Computed values

PbNb2CCl2 (space group P-3m1) | r²SCAN+rVV10 | formation energy -1.00 eV per atom
Nb8TiZr (space group P4/mmm, no. 123) | DFT-r2SCAN | density 7.97 g/cm³ | cohesive energy 6.13 eV/atom | states at Fermi level 1.549 per eV per atom
Zr4Ni3CuPb4 (space group P-43m) | DFT-r2SCAN | magnetic moment 0.00 μB per atom
HfLu2Rb2O6 (space group C2/m, no. 12) | r²SCAN+rVV10 | magnetic moment 0.00 μB per atom
B-type Y2O3 | DFT-r2SCAN | magnetic moment 0.00 μB per atom
SrNiIn4 (space group Cmcm) | r²SCAN+rVV10, for the best-conducting or the mean polarisation | energy of the lowest plasmon for the best-conducting or the mean polarisation 11.67 eV
ScBa2AsO6 (space group Fm-3m, no. 225) | DFT-r2SCAN | volume 12.8 Å³ per atom
Ag2GeMoO6 (space group R3) | DFT-r2SCAN | density 6.37 g/cm³ | energy above competing phases 89 meV/atom | cohesive energy 4.61 eV/atom
LiBF4 (space group I4_1/a, no. 88) | a learned potential, harmonic, on a structure that the potential relaxed and DFT didn't | lowest optical phonon at Γ (negative if imaginary) by a learned potential 59 cm⁻¹ | highest phonon at Γ without the LO shift by a learned potential 1167 cm⁻¹ | lowest phonon among the waves that double the cell (negative if imaginary) by a learned potential 32 cm⁻¹ | most imaginary phonon (negative, or 0 if there is none) by a learned potential 0 cm⁻¹ | top of the phonon spectrum by a learned potential 1203 cm⁻¹ | mean phonon frequency by a learned potential 462 cm⁻¹
Ni3S2 (space group R32, no. 155) | anisotropic Eliashberg theory in PBEsol | superconducting temperature by anisotropic Eliashberg theory 0.0 K
Ga3Cu4Nb6 (space group P2_12_12_1, no. 19) | DFT-r2SCAN | root-mean-square Fermi velocity 1.18 10⁵ m/s
Nb6CO2 (space group P-31m, no. 162) | anisotropic Eliashberg theory in PBEsol | superconducting temperature by anisotropic Eliashberg theory 4.4 K